WNbS3Se [C2/m, No. 12], +1.5% equibiaxial strain in (100) by PBE+D3(BJ) → lattice constant a 24.88 Å, lattice constant b 3.308 Å, lattice constant c 5.733 Å, density 6.527 g/cm³, mean distance to the nearest neighbour 2.449 Å, shortest distance from Se to its first shell of neighbours 2.552 Å
Sn2GeSi3N8 [Pm, No. 6], +0.5% equibiaxial strain in (001) by DFT-PBEsol → lattice constant a 8.073 Å, lattice constant b 3.100 Å, lattice constant c 8.096 Å, density 4.735 g/cm³, mean distance to the nearest neighbour 1.792 Å, shortest distance from Si to its first shell of neighbours 1.724 Å
Mo5W3N8 [P3m1, No. 156], uniaxial strain ε = +1.6% along [0001] by DFT-r2SCAN → lattice constant a 2.840 Å, lattice constant c 23.34 Å, density 11.65 g/cm³, mean distance to the nearest neighbour 2.161 Å, shortest distance from N to its first shell of neighbours 2.128 Å, longest distance from N to its first shell of neighbours 2.282 Å
FeTiSr3O6 [R-3c, No. 167] by PBE+U → lattice constant a 9.842 Å, lattice constant c 10.96 Å